Simulation summary

ZnO, vacant O site, charge +1, spin 1/2, about C3v symmetry, nucleus: Zn with 3 O at 1.92 Å, 3.41 Å from the atom with the most spin / HSE06 (remark: this charge is never the stable one) / eQV_zz/h (⁶⁷Zn) 49.7 MHz / η_Q 0.00 / N↑ − N↓ in the atom's Voronoi cell 0.134 electrons / integrated s spin density inside the atomic PAW sphere 0.010 electrons / net p-electron spin within the atom's projector augmented-wave sphere 0.019 electrons / N_d↑ − N_d↓ in the atom's PAW sphere 0.008 electrons